Calculated properties

Formula & Symmetry & Functional & Mean atomic volume [Å³/atom] \\
\hline
Li4OBr2 & P-6 & r²SCAN+rVV10 & 17.5 \\